First-principles data

Compound, Symmetry, System, Method, Result
MoSe8Ta2W, #187, "Cl dopant on a Se site (site 2 of 4), 1 out of 32", rMS-RPBEl, density of states N(E) averaged over approximately E_F ± 0.4 eV 0.381 states/eV per atom
Bi2GeS2Te2, #160, "isolated sheet, 1 monolayer", r²SCAN+rVV10, ΔE_f -0.2 eV per atom
AlAu3Pd, #12, "neutral N interstitial defect, 30-atom host supercell", HSE06, density of states N(E) averaged over approximately E_F ± 0.4 eV 0.238 states/eV per atom
Ga3AlN2P2, R3m, -, HSE06, density of states N(E) averaged over approximately E_F ± 0.2 eV 0.032 states/eV per atom